Calculated properties

harmonic transition-state theory on RPBE//rev-vdW-DF2 run on elementary step CH3OH* → CH2OH* + H* on C2H5-covered Ru(10-15) with 5.9 preadsorbed C2H5 per nm², supercell area of 1.35 nm² (remark: the layer has a lower arrangement that the search missed; the barrier may be too high, as the path starts above the reactants' lowest state; the layer rearranges into a higher form than its reference, and a lower one may exist; the search may have missed a lower arrangement of the layer; the reactant is unbound in this method, so this means little) finished: 200 °C forward rate constant, log10(k/s⁻¹) = -1.7, 300 °C forward rate constant, log10(k/s⁻¹) = 0.7, 400 °C forward rate constant, log10(k/s⁻¹) = 2.4
harmonic transition-state theory on optB88-vdW//rev-vdW-DF2 run on the reaction SiH3Cl* → SiH3* + Cl* on Ni/Si-terminated NiSi(111) precovered with 1.9 Me-amd per nm², 1.54 nm² cell, Me-amd: N,N'-dimethylacetamidinate (remark: the same calculation in rev-vdW-DF2 missed its lab check on clean surfaces' barriers; an adsorbed state may be short-lived; the saddle has no imaginary mode on a rigid slab; the layer rearranges into a higher form than its reference, and a lower one may exist; the search may have missed a lower arrangement of the layer; a lower path, on which other bonds change too, may exist; the barrier may be too low, as DFT didn't follow the whole path; getting through the layer probably has a higher barrier) finished: 200 °C forward rate constant, log10(k/s⁻¹) = 5.5, 300 °C forward rate constant, log10(k/s⁻¹) = 6.5, 400 °C forward rate constant, log10(k/s⁻¹) = 7.2
harmonic transition-state theory on optB88-vdW//rev-vdW-DF2 run on reaction Mo(C6H6)2* → Mo(cyclo[CCHCHCHCHCH])(C6H6)* + H* on Mo/Si-terminated tetragonal MoSi2(110) (remark: the same calculation in rev-vdW-DF2 missed its lab check on barriers) finished: 200 °C forward rate constant, log10(k/s⁻¹) = 9.4, 300 °C forward rate constant, log10(k/s⁻¹) = 9.9, 400 °C forward rate constant, log10(k/s⁻¹) = 10.3, log10 of the reverse rate constant in s⁻¹ at 300 °C, per site at unit coverages = -7.5, log10 of the reactive sticking coefficient at 300 °C = 0.0
harmonic transition-state theory on RPBE//rev-vdW-DF2 run on reaction cyclo[CH2CH2CH2CHCHCH]* → chd* + H* on Si/Ti-terminated Ti5Si3(0001), chd: 1,3-cyclohexadiene (remark: the program warned about an electronic state) finished: 200 °C forward rate constant, log10(k/s⁻¹) = 4.4, 300 °C forward rate constant, log10(k/s⁻¹) = 5.8, 400 °C forward rate constant, log10(k/s⁻¹) = 6.8, log10 of the reverse rate constant in s⁻¹ at 300 °C, per site at unit coverages = -0.9
harmonic transition-state theory on r2SCAN+rVV10//rev-vdW-DF2 run on reaction Ni(CH2CHCH2)(Cp)* + H* → Ni(CH2CHCH2)* + CpH* on Al-terminated NiAl(100) (remark: the same calculation in rev-vdW-DF2 missed its lab check on barriers; only an estimate, as no saddle converged) finished: log10 of the forward rate coefficient in s⁻¹ per surface site at 200 °C, for unit coverages of the reactants = 2.4, log10 of the forward rate coefficient in s⁻¹ per surface site at 300 °C, for unit coverages of the reactants = 4.3, log10 of the forward rate coefficient in s⁻¹ per surface site at 400 °C, for unit coverages of the reactants = 5.6, log10 of the reverse rate constant in s⁻¹ at 300 °C, per site at unit coverages = -2.8
harmonic transition-state theory on RPBE//rev-vdW-DF2 run on reaction Ni(iPr-dad)* → Ni* + iPr-dad* on Al-terminated Ni2Al3(10-11), iPr-dad: 1,4-diisopropyl-1,4-diazabutadiene (remark: the barrier may be far too high, as the top wasn't joined to the reactant; no saddle, as the path falls straight to the products) finished: 200 °C forward rate constant, log10(k/s⁻¹) = 7.6, 300 °C forward rate constant, log10(k/s⁻¹) = 8.6, 400 °C forward rate constant, log10(k/s⁻¹) = 9.3
harmonic transition-state theory on RPBE//rev-vdW-DF2 run on dissociation of adsorbed SiH3CH3 into SiH2CH3* and H* on the Co/Si-terminated (100) surface of CoSi at an EtCp precoverage of 1.9 nm⁻², supercell area of 1.56 nm² (remark: it may split as it lands) finished: 200 °C forward rate constant, log10(k/s⁻¹) = 11.5, 300 °C forward rate constant, log10(k/s⁻¹) = 11.7, 400 °C forward rate constant, log10(k/s⁻¹) = 11.9
harmonic transition-state theory on rev-vdW-DF2 run on reaction CHCHCHCHCCHCH* → CHCHCHCHC* + C2H2* on Al/Cu-terminated η2-CuAl(001) (axes b < c < a) (remark: this method missed its lab check on barriers; the surface itself rearranges; only an estimate, as no saddle converged) finished: 200 °C forward rate constant, log10(k/s⁻¹) = -5.9, 300 °C forward rate constant, log10(k/s⁻¹) = -2.5, 400 °C forward rate constant, log10(k/s⁻¹) = -0.1, log10 of the reverse rate constant in s⁻¹ at 300 °C, per site at unit coverages = 0.4
harmonic transition-state theory on optB88-vdW//rev-vdW-DF2 run on the reaction AlH2* + CuI* → AlH2I* + Cu* on Cu(111) (remark: the same calculation in rev-vdW-DF2 missed its lab check on barriers) finished: log10 of the forward rate coefficient in s⁻¹ per surface site at 200 °C, for unit coverages of the reactants = 11.4, log10 of the forward rate coefficient in s⁻¹ per surface site at 300 °C, for unit coverages of the reactants = 11.6, log10 of the forward rate coefficient in s⁻¹ per surface site at 400 °C, for unit coverages of the reactants = 11.7, log10 of the reverse rate constant in s⁻¹ at 300 °C, per site at unit coverages = 11.7
harmonic transition-state theory on RPBE//rev-vdW-DF2 run on reaction Ir(C2H4)2(Cp)* + O* → Ir(C2H4)2* + cyclo[CH(O)CHCHCHCH]* on Ir(111) precovered with 5.0 O per nm², supercell area of 1.61 nm² (remark: the path may rise further; only an estimate, as no saddle converged; may be too fast, as any rise to the separated fragments isn't counted) finished: log10 of the forward rate coefficient in s⁻¹ per surface site at 200 °C, for unit coverages of the reactants = -4.0, log10 of the forward rate coefficient in s⁻¹ per surface site at 300 °C, for unit coverages of the reactants = -0.9, log10 of the forward rate coefficient in s⁻¹ per surface site at 400 °C, for unit coverages of the reactants = 1.3
harmonic transition-state theory on RPBE//rev-vdW-DF2 run on reaction Al(iPr-amd)(CH3)2* → Al(iPr-amd)(CH3)* + CH3* on Co(0001), iPr-amd: N,N'-diisopropylacetamidinate (remark: no saddle, as the path falls straight to the products; the reactant is unbound in this method, so this means little) finished: 200 °C forward rate constant, log10(k/s⁻¹) = -8.9, 300 °C forward rate constant, log10(k/s⁻¹) = -5.8, 400 °C forward rate constant, log10(k/s⁻¹) = -3.6
harmonic transition-state theory on r2SCAN+rVV10//rev-vdW-DF2 run on reaction Co(iPr-dad)2* → Co(CH3CH(CH3)NCHCNCH(CH3)CH3)(iPr-dad)* + H* on Si-terminated CoSi2(111) precovered with 2.0 N(CH3)2 per nm², 1.49 nm² cell, iPr-dad: 1,4-diisopropyl-1,4-diazabutadiene (remark: the same calculation in rev-vdW-DF2 missed its lab check on clean surfaces' barriers; the barrier may be too high, as the path starts above the reactants' lowest state; may be too fast, as any rise to the separated fragments isn't counted) finished: 200 °C forward rate constant, log10(k/s⁻¹) = 2.4, 300 °C forward rate constant, log10(k/s⁻¹) = 4.1, 400 °C forward rate constant, log10(k/s⁻¹) = 5.3
harmonic transition-state theory on r2SCAN+rVV10//rev-vdW-DF2 run on SiH2Cl2* → SiH2Cl* + Cl* on δ-Ni2Si(100) (axes b < a < c), Ni termination, 22.9 Ni per nm² precoverage, supercell area of 1.05 nm² (remark: the same calculation in rev-vdW-DF2 missed its lab check on clean surfaces' barriers; may include the slab's own magnetism; an adsorbed state may be short-lived; it may split as it lands; the path may rise further; only an estimate, as no saddle converged; further bonds break past the saddle) finished: 200 °C forward rate constant, log10(k/s⁻¹) = 12.0, 300 °C forward rate constant, log10(k/s⁻¹) = 12.0, 400 °C forward rate constant, log10(k/s⁻¹) = 12.1
harmonic transition-state theory on rev-vdW-DF2 run on decomposition of Al(CH3)3* to Al(CH3)2* + CH3* on Cp-covered Al/Sc-terminated Al3Sc(111) at 3.0 Cp/nm², supercell area of 2.03 nm² (remark: this method missed its lab check on clean surfaces' barriers; the surface itself rearranges; may include a further rebuilding of the surface) finished: 200 °C forward rate constant, log10(k/s⁻¹) = 2.8, 300 °C forward rate constant, log10(k/s⁻¹) = 4.0, 400 °C forward rate constant, log10(k/s⁻¹) = 4.9, log10 of the reverse rate constant in s⁻¹ at 300 °C, per site at unit coverages = 2.7, log10(reaction probability per collision from the gas) at 300 °C, site blocking by the layer ignored = -8.6
harmonic transition-state theory on optB88-vdW//rev-vdW-DF2 run on H2O2* → OOH* + H* on Cp-precovered Rh(111) (1.9 Cp/nm²), supercell area of 1.57 nm² (remark: the same calculation in rev-vdW-DF2 missed its lab check on clean surfaces' barriers; may be too fast, as any rise to the separated fragments isn't counted; a reactant or product has no intact minimum; further bonds break past the saddle) finished: 200 °C forward rate constant, log10(k/s⁻¹) = 8.7, 300 °C forward rate constant, log10(k/s⁻¹) = 9.5, 400 °C forward rate constant, log10(k/s⁻¹) = 10.0
harmonic transition-state theory on RPBE//rev-vdW-DF2 run on the reaction H2O* + Cl* → HCl* + OH* on Mo(321) precovered with 7.2 Cl per nm², 1.11 nm² cell finished: log10 of the forward rate coefficient in s⁻¹ per surface site at 200 °C, for unit coverages of the reactants = 4.4, log10 of the forward rate coefficient in s⁻¹ per surface site at 300 °C, for unit coverages of the reactants = 5.8, log10 of the forward rate coefficient in s⁻¹ per surface site at 400 °C, for unit coverages of the reactants = 6.8, log10 of the reverse rate constant in s⁻¹ at 300 °C, per site at unit coverages = 7.2
harmonic transition-state theory on optB88-vdW//rev-vdW-DF2 run on bond cleavage in SiCl4* giving SiCl3* + Cl* on Si-terminated C54-TiSi2(111) after preadsorption of 13.2 F atoms nm⁻², supercell area of 1.36 nm² (remark: the same calculation in rev-vdW-DF2 missed its lab check on clean surfaces' barriers; the surface itself rearranges; the layer rearranges into a lower form than its reference; the layer has a lower arrangement that the search missed; the barrier may be too high, as the path starts above the reactants' lowest state; counts from the reactant's rearranged layer; the top may be too high, as its layer is in a higher form than the reactant's; the search may have missed a lower arrangement of the layer; may include a further rebuilding of the surface; the layer is metastable; may be too fast, as any rise to the separated fragments isn't counted) finished: 200 °C forward rate constant, log10(k/s⁻¹) = -18.3, 300 °C forward rate constant, log10(k/s⁻¹) = -13.0, 400 °C forward rate constant, log10(k/s⁻¹) = -9.3
harmonic transition-state theory on optB88-vdW//rev-vdW-DF2 run on reaction Ta(CH3NCH2)(N(CH3)2)4* → Ta(N(CH3)2)4* + CH3NCH2* on N-terminated ε-TaN(10-11) (remark: the same calculation in rev-vdW-DF2 missed its lab check on barriers) finished: 200 °C forward rate constant, log10(k/s⁻¹) = 10.7, 300 °C forward rate constant, log10(k/s⁻¹) = 11.2, 400 °C forward rate constant, log10(k/s⁻¹) = 11.5, log10 of the reverse rate constant in s⁻¹ at 300 °C, per site at unit coverages = -8.5
harmonic transition-state theory on optB88-vdW//rev-vdW-DF2 run on the reaction CN* → C* + N* on Ru/Si-terminated CsCl-type RuSi(110) precovered with 14.4 Si per nm², 0.97 nm² cell (remark: the same calculation in rev-vdW-DF2 missed its lab check on clean surfaces' barriers; the surface itself rearranges; an adsorbed state may be short-lived; only an estimate, as no saddle converged) finished: 200 °C forward rate constant, log10(k/s⁻¹) = -3.5, 300 °C forward rate constant, log10(k/s⁻¹) = -0.9, 400 °C forward rate constant, log10(k/s⁻¹) = 0.8
harmonic transition-state theory on optB88-vdW//rev-vdW-DF2 run on Pt(CH3)2(CO)2* + H* → Pt(CH3)(CO)2* + CH4* step on the (111) surface of Pt (remark: the same calculation in rev-vdW-DF2 missed its lab check on barriers) finished: log10 of the forward rate coefficient in s⁻¹ per surface site at 200 °C, for unit coverages of the reactants = 4.4, log10 of the forward rate coefficient in s⁻¹ per surface site at 300 °C, for unit coverages of the reactants = 6.0, log10 of the forward rate coefficient in s⁻¹ per surface site at 400 °C, for unit coverages of the reactants = 7.2
harmonic transition-state theory on RPBE//rev-vdW-DF2 run on reaction OH* → H* + O* on Al-terminated D023-ZrAl3(110) finished: 200 °C forward rate constant, log10(k/s⁻¹) = 2.9, 300 °C forward rate constant, log10(k/s⁻¹) = 4.7, 400 °C forward rate constant, log10(k/s⁻¹) = 5.9, log10 of the reverse rate constant in s⁻¹ at 300 °C, per site at unit coverages = 1.5
harmonic transition-state theory on rev-vdW-DF2 run on surface step MoF6* + SiCl3* → MoF5* + SiCl3F* on the silicon-terminated (110) face of Mo5Si3 (remark: this method missed its lab check on barriers; further bonds break past the saddle) finished: log10 of the forward rate coefficient in s⁻¹ per surface site at 200 °C, for unit coverages of the reactants = -4.0, log10 of the forward rate coefficient in s⁻¹ per surface site at 300 °C, for unit coverages of the reactants = -1.0, log10 of the forward rate coefficient in s⁻¹ per surface site at 400 °C, for unit coverages of the reactants = 1.1, log10 of the reverse rate constant in s⁻¹ at 300 °C, per site at unit coverages = -6.2
harmonic transition-state theory on rev-vdW-DF2 run on reaction Ru(acac)2(CO)2* → Ru(acac)(CO)2* + acac* on Al-terminated RuAl(100) precovered with 14.9 Al per nm², 1.61 nm² cell, acac: acetylacetonate (remark: this method missed its lab check on clean surfaces' barriers; the program warned about an electronic state; an adsorbed state may be short-lived; the layer is metastable; DFT didn't follow the whole path; may be too fast, as any rise to the separated fragments isn't counted) finished: 200 °C forward rate constant, log10(k/s⁻¹) = 8.9, 300 °C forward rate constant, log10(k/s⁻¹) = 9.6, 400 °C forward rate constant, log10(k/s⁻¹) = 10.2
harmonic transition-state theory on RPBE//rev-vdW-DF2 run on elementary step cyclo[C(CH)CHCHCHCH]_ads → CHCHCHCHCCH_ads at the Hf/N-terminated HfN(100) surface finished: 200 °C forward rate constant, log10(k/s⁻¹) = -2.3, 300 °C forward rate constant, log10(k/s⁻¹) = 0.5, 400 °C forward rate constant, log10(k/s⁻¹) = 2.5, 300 °C reverse rate constant, log10(k/s⁻¹) = 5.8
harmonic transition-state theory on r2SCAN+rVV10//rev-vdW-DF2 run on the reaction CH3NC(CH2)NCH2* → CH3NC(CH2)N* + CH2* on Al/Cu-terminated θ-CuAl2(101) (remark: the same calculation in rev-vdW-DF2 missed its lab check on barriers) finished: 200 °C forward rate constant, log10(k/s⁻¹) = 1.1, 300 °C forward rate constant, log10(k/s⁻¹) = 3.3, 400 °C forward rate constant, log10(k/s⁻¹) = 4.9
harmonic transition-state theory on RPBE//rev-vdW-DF2 run on the reaction O2* → 2 O* on Si-terminated tetragonal WSi2(112) precovered with 12.9 O per nm², 1.24 nm² cell (remark: the surface itself rearranges; the layer rearranges into a higher form than its reference, and a lower one may exist; it may split as it lands; may include a further rebuilding of the surface) finished: 200 °C forward rate constant, log10(k/s⁻¹) = 7.7, 300 °C forward rate constant, log10(k/s⁻¹) = 8.7, 400 °C forward rate constant, log10(k/s⁻¹) = 9.4
harmonic transition-state theory on RPBE//rev-vdW-DF2 run on reaction Ti(NH3)CpCl* → Ti(NH3)(Cp)* + Cl* on N/Ti-terminated TiN(100) finished: 200 °C forward rate constant, log10(k/s⁻¹) = 6.2, 300 °C forward rate constant, log10(k/s⁻¹) = 7.4, 400 °C forward rate constant, log10(k/s⁻¹) = 8.2
harmonic transition-state theory on r2SCAN+rVV10//rev-vdW-DF2 run on elementary step CH3I* → CH3* + I* on the Si-terminated ZrSi2(021) surface, axes c < a < b (remark: the same calculation in rev-vdW-DF2 missed its lab check on barriers) finished: 200 °C forward rate constant, log10(k/s⁻¹) = 5.0, 300 °C forward rate constant, log10(k/s⁻¹) = 6.4, 400 °C forward rate constant, log10(k/s⁻¹) = 7.3, log10 of the reverse rate constant in s⁻¹ at 300 °C, per site at unit coverages = -14.5, log10 of the reactive sticking coefficient at 300 °C = -2.8